Calculated properties

Q: What does PBEsol on rescaled r2SCAN geometries give for (100) cleavage with V replacing Mo atoms at the fracture plane in molybdenum (space group Im-3m) (V coverage 2.52 atoms nm⁻² or 1 per 4 primitive 1×1 cells, no net cell charge, cleavage through a 1.58 Å interlayer gap) (remark: the same calculation in r2SCAN missed its lab check; may be of another magnetic state)?
A: The relaxed ΔW_sep per V atom (bulk-to-surface E_seg, negative if embrittling) is 0.27 eV and the relaxed (W_sep − W_sep,pure)/W_sep,pure is 1.5 %.